{"formula": "stannite-type CoCu2S4Si", "case": "at 2.5 GPa", "xc": "HSE06", "largest spin moment on one atom [μB]": 2.416}
{"formula": "CdCl6Ge2", "sg": "No. 164", "xc": "rVV10", "mean electron mass [electron masses]": 0.47}
{"formula": "Ag3LaSi2", "sg": "No. 191", "xc": "MACE-MPA-0 (machine-learned potential)", "elastic constant C44 [GPa]": 33.71}
{"formula": "HfPtS2Se2", "sg": "No. 156", "xc": "PET-OMat-S (machine-learned potential)", "remark": "doubtful: it includes the strain energy of another functional's geometry", "energy of formation [eV per atom]": -0.97}
{"formula": "SiTi", "sg": "No. 65", "case": "-0.8% uniaxial strain parallel to [001]", "xc": "PBEsol", "density of states within about 0.2 eV of the Fermi level [states/eV per atom]": 0.572, "energy relative to the unstrained cell [meV/atom]": 0.471, "uniaxial stress, positive in tension [GPa]": -1.381}
{"formula": "Mn2Th", "sg": "No. 194", "case": "magnetic ordering: ferromagnetic", "xc": "PBEsol", "lattice constant a [Å]": 5.225, "lattice constant c [Å]": 8.241, "density [g/cm³]": 11.65, "mean distance to the nearest neighbour [Å]": 2.673}
{"formula": "O7Ta2Zn2", "sg": "No. 227", "xc": "MACE-MPA-0+D3(BJ) (machine-learned potential)", "bulk modulus [GPa]": 146}
{"formula": "CaHf2O6Sr", "sg": "No. 123", "case": "at 2.5 GPa", "xc": "optB88-vdW", "volume [Å³ per atom]": 13.5}
{"formula": "SSeSn", "case": "two-dimensional (2D) nanosheet, in-plane strain: +0.75%, biaxial", "xc": "r²SCAN+D3(BJ)-ATM", "ionization potential [eV]": 6.55}
{"formula": "ordered Sn0.375Ge0.375Si0.25", "sg": "No. 156", "case": "ε_biax = -0.5% in the (11-20) plane", "xc": "PBEsol", "lattice constant a [Å]": 4.177, "lattice constant c [Å]": 13.73, "density [g/cm³]": 5.023, "mean distance to the nearest neighbour [Å]": 2.523, "shortest distance from Si to its first shell of neighbours [Å]": 2.367, "longest distance from Si to its first shell of neighbours [Å]": 2.576}
{"formula": "Hf2S2SeTe", "sg": "No. 156", "xc": "PBE+D3(BJ)", "volume [Å³ per atom]": 23.8}
{"formula": "GaSbSe2Te", "sg": "No. 156", "xc": "LDA", "density of states within about 0.4 eV of the Fermi level [states/eV per atom]": 0.293}
{"formula": "OZn", "sg": "No. 166", "case": "lattice parameters set to NiO values", "xc": "PBEsol", "remark": "doubtful", "elastic constant C11 [GPa]": 422.2, "elastic constant C12 [GPa]": 234.8}
{"formula": "MoNbPt2", "sg": "No. 6", "xc": "r²SCAN", "density of states within about 0.2 eV of the Fermi level [states/eV per atom]": 0.832}
{"formula": "Mg2SSe", "sg": "Cm", "xc": "r²SCAN", "hole mass (harmonic mean over directions) [m_e]": 0.777}
{"formula": "MgS", "sg": "No. 225", "case": "lattice parameters set to MgSe values", "xc": "PET-OMat-S (machine-learned potential)", "shear modulus (Hill average) [GPa]": 29.90, "Young's modulus (Hill average) [GPa]": 71.13, "elastic constant C11 [GPa]": 58.30, "elastic constant C12 [GPa]": 28.08, "elastic constant C44 [GPa]": 47.11, "Poisson's ratio (Hill average)": 0.189}
{"formula": "SrRuN2", "sg": "P4/nmm", "xc": "optB88-vdW", "energy of formation [eV per atom]": -0.38}
{"formula": "O6Pb2TiZr", "sg": "No. 87", "case": "ε_biax = +1% in the (110) plane", "xc": "PBEsol", "lattice constant c [Å]": 8.200, "density [g/cm³]": 8.205, "mean distance to the nearest neighbour [Å]": 2.113, "shortest distance from O to its first shell of neighbours [Å]": 1.947, "longest distance from O to its first shell of neighbours [Å]": 2.108, "strain normal to the (110) plane [%]": -0.728}
{"formula": "MoS2Se2W", "sg": "No. 187", "xc": "PBE+D3(BJ)", "remark": "doubtful", "static permittivity": 13.3}
{"formula": "Co2SbY5", "sg": "No. 140", "xc": "PBE", "volume [Å³ per atom]": 24.3}
{"formula": "Ba2BiO6Ta", "sg": "No. 123", "xc": "RPBE", "density of states within about 0.2 eV of the Fermi level [states/eV per atom]": 0.087}
{"formula": "ordered AlP0.5As0.5", "sg": "No. 156", "case": "ε_biax = +3.6% in the (0001) plane", "xc": "GFN1-xTB (tight binding)", "energy relative to the unstrained cell [meV/atom]": 23.56, "mean in-plane stress, positive in tension [GPa]": 4.549}
{"formula": "ZrTaSi2", "sg": "Pmc21", "xc": "PBE", "density of states within about 0.2 eV of the Fermi level [states/eV per atom]": 0.439}
{"formula": "Bi2SeTe2", "case": "two-dimensional (2D) nanosheet", "xc": "MS2", "remark": "doubtful", "ionization potential [eV]": 5.45}